[r2SCAN+rVV10] Sb-doped 2H-MoTe2 (P63/mmc) with 1% of Te sites substituted (2.6×10²⁰ cm⁻³), bulk layered crystal, periodic array of neutral dopants, at the undoped r2SCAN+rVV10 lattice, site symmetry 3m (remark: not checked against measurements): mean nearest-neighbor distance of Sb = 2.751 Å, displacement of Sb from the lattice site = 0.05 Å, mean nearest-neighbor distance of the replaced atom in the undoped host = 2.722 Å